Calculated properties

When the reaction Ru(EtCp)2* → Ru(EtCp)* + (EtCp)* on Ru(0001) is calculated with RPBE//rev-vdW-DF2 (remark: this method puts whole depositions too far uphill), the reaction energy (each species adsorbed separately) is -1.53 eV.

When Ge_Zn in zinc-blende ZnS (energetically preferred configuration in each charge state) is calculated with r²SCAN (remark: not checked against measurements), the isotropic principal value of the elastic dipole (positive if it expands the crystal) (charge +2, Fermi level at the valence band top) is 5.3 eV.

When SiCl2CH2CHCH2* → CH2CHCH2* + SiCl2* on Si-terminated RhSi(011) (MnP-type, b < a < c) is calculated with rev-vdW-DF2 (remark: not checked against measurements), the reaction energy (each species adsorbed separately) is -0.11 eV.

We ran r²SCAN (VASP) on Nb solute atom at an Al lattice site, coherent TB on (111), in aluminium in Fm-3m, cubic and found that its Bader charge of Nb (on the site nearest the fault plane) is -0.4 e, its shortest Nb-Al distance (on the site nearest the fault plane) is 2.816 Å, its displacement of Nb off its site (on the site nearest the fault plane) is 0.00 Å, its Bader charge of Nb (far from the fault) is -0.4 e, its shortest Nb-Al distance (far from the fault) is 2.811 Å and its displacement of Nb off its site (far from the fault) is 0.00 Å.

When a C atom (in C2H5Zn; bonded to 2 H, C and Zn) of reacted ZnEt2 (split into C2H5Zn (on As) and C2H5 (on Ga)) on clean GaAs(110) slab (coverage = 0.74/nm2) is calculated with HSE06 ΔSCF on r²SCAN+rVV10 geometries (remark: not checked against measurements; other products may be lower), the core-level C 1s binding-energy shift (relative to C bonded to 2 H, C and Zn in gaseous ZnEt2) is -0.86 eV.

We ran HSE on O_i in beta-trisilicon tetranitride (total magnetic moment 0 μB for q = 0 and 1 μB for q = -1) (remark: a lower electronic state was found; one charge is never the lowest (negative U); such barriers missed their lab check, and real ones can be far lower) and found that its classical capture barrier from the configuration-coordinate curves (hole capture at charge -1) is 0.01 eV.

We ran r²SCAN + transition-state theory with r²SCAN vibrations on HfAl in Cmcm, orthorhombic (stoichiometric compound) (remark: this method missed its lab check on diffusion in compounds; a lower path may exist) and found that its Arrhenius activation energy at 300 °C of the net-transport (not tracer) diffusivity of Al (along c) is 3.32 eV, its log10 of the net-transport (not tracer) diffusivity of Al in cm²/s at 100 °C (along c) is -45.9, its log10 of the net-transport (not tracer) diffusivity of Al in cm²/s at 300 °C (along c) is -30.3, its log10 of the net-transport (not tracer) diffusivity of Al in cm²/s at 400 °C (along c) is -25.9, its prefactor of the net-transport (not tracer) diffusivity of Al (along c) is 0.09 cm²/s and its activation volume of the net-transport (not tracer) diffusivity of Al (along c) is 0.69 atomic volumes.

We ran HSE06 on r²SCAN+rVV10 geometries on layered hexagonal (held flat) AlN with La on 8.33% of the cation sites (clamped to the wurtzite phase's (0001) plane at +2% biaxial strain, one quasi-random Al44La4N48 cell) (remark: not checked against measurements) and found that its energy relative to the wurtzite film is 318.0 meV per formula unit.